Simulation summary

* InHg2RbTe4 (I222), neutral Hg_{In}, 32-atom cell: r2SCAN largest spin moment on one atom 0.115 μB
* ErRb3P2O8 (P-3m1): PBEsol largest spin moment on one atom 2.891 μB
* PbFe2SnO6 (Pmn21), (110) surface, 8.9 Å film: HSE06 (remark: not the ground state) largest spin moment on one atom 4.075 μB
* IrRb3O4 (I4/mmm): TM largest spin moment on one atom 0.962 μB
* 24R-carborundum (R3m), W_{Si} (site 4 of 8), 12.5% W: vdW-DF2 largest spin moment on one atom 0.000 μB
* Pb2RuBiO6, (001) film, about 8 Å thick (on the ordered crystal's own axes), with Ba for the outermost Pb: PBEsol largest spin moment on one atom 1.441 μB
* K6Na6Pt6SbTe11 (Cm): r2SCAN largest spin moment on one atom 0.248 μB
* stannite Cu2ZnGeS4 (I-42m), W substituting for Ge, 1 in 4: r²SCAN+D3(BJ)-ATM (remark: doubtful: differences from other cells or methods may come from unequal k-meshes, smearings or other settings) largest spin moment on one atom 1.088 μB
* Fe3LaB4O12 (R32): optB88-vdW (remark: not the ground state) largest spin moment on one atom 4.091 μB
* MnCs2Br6(111) surface (Fm-3m), 12.2 Å film: PBEsol largest spin moment on one atom 2.954 μB
* AgRuCa2O6 (R3): PBEsol largest spin moment on one atom 0.704 μB
* FeLa2MgSe5S (P1): HSE06 largest spin moment on one atom 1.307 μB